{"compound": "amorphous InGaZnO4", "system": "Zn atom (bonded to 4 O; 3.52 Å from the defect) at an O vacancy holding one H (charge -1; as H on metal; the missing O was bonded to 3 In and 1 Zn; nearest metals Zn at 1.7 Å, In at 2.0 Å, In at 2.3 Å, In at 2.3 Å and Zn at 3.0 Å)", "method": "DFT-r2SCAN", "remark": "not checked against measurements; a learned potential made the glass; it may ionize in a larger cell; metals trap two of the electrons, and in HSE06 such forms are almost never as stable as charge +1; without the cell's charged background, about 0.2 eV higher per unit of positive charge; with the core hole its sign may differ", "initial-state contribution to the Zn 1s binding energy shift from the average over Zn atoms in the defect-free film [eV]": 0.11, "initial-state zinc 1s core-electron binding energy minus that of the same atom without the defect [eV]": 0.01}
{"compound": "In-Zn-O in the amorphous phase (In:Zn at. ratio 1:3)", "system": "Zn atom (bonded to 4 O; to 5 O without the defect; 2.70 Å from the defect) at an O vacancy holding two H (charge +2; as one H on metal and a hydroxyl; the missing O was bonded to 1 In and 3 Zn; nearest metals Zn at 1.9 Å, Zn at 1.9 Å, In at 2.4 Å, Zn at 2.5 Å and Zn at 3.0 Å)", "method": "DFT-r2SCAN", "remark": "not checked against measurements; a learned potential made the glass; without the cell's charged background, about 0.2 eV higher per unit of positive charge; with the core hole its sign may differ", "initial-state contribution to the Zn 1s binding energy shift from the average over Zn atoms in the defect-free film [eV]": -0.03, "initial-state zinc 1s core-electron binding energy minus that of the same atom without the defect [eV]": 0.19}